## C6H14ClNO (P21)
HSE06 hybrid DFT results
calculated direct gap Eg^dir: 6.87 eV
calculated E_gap with SO coupling: 6.84 eV

## Fr2NaAsO4 (P21/m)
r2SCAN meta-GGA results
nearest-neighbour As–O distance: 1.70 Å
nearest-neighbour Na–O distance: 2.33 Å
nearest-neighbour Fr–O distance: 3.09 Å

## C3H9B3Cl9N3Si3 (R3c)
r2SCAN+rVV10 results
average QTAIM atomic volume of Si: 4.5 Å3
average QTAIM atomic volume of B: 2.4 Å3
average QTAIM atomic volume of C: 15.0 Å3
average QTAIM atomic volume of N: 18.6 Å3
average QTAIM atomic volume of H: 5.8 Å3
average QTAIM atomic volume of Cl: 33.4 Å3

## AlIn2Sb3 (I-4m2)
r2SCAN+rVV10 results
VB1–VB2 splitting: 0.00 eV

## Sn4IrRh3Ba2 (P-4m2)
r2SCAN meta-GGA results
remark: metallic, and in good metals electrons carry most of the heat
ratio of bulk to shear moduli (K/G): 3.19
P-wave velocity VP: 3.81 km s⁻¹
shear wave velocity: 1.79 km s⁻¹
Debye-averaged speed of sound: 2.02 km s⁻¹
θ_Debye: 210 K
minimum phonon thermal conductivity: 0.50 W/m·K

## UTl3F8 (I4/mmm)
r2SCAN+U results
magnetization M: 0.08 μB/atom

## Cr4InMnS8 (F-43m)
r2SCAN meta-GGA results
normalized volume derivative of the magnetic moment, (V/M)(dM/dV): 0.53
bulk modulus (K): 82.8 GPa

## Cu3PtCa2Ge4 (P-4m2)
r2SCAN meta-GGA results
ρλ figure of merit along the worst transport axis: 21.8 ×10⁻¹⁶ Ω m²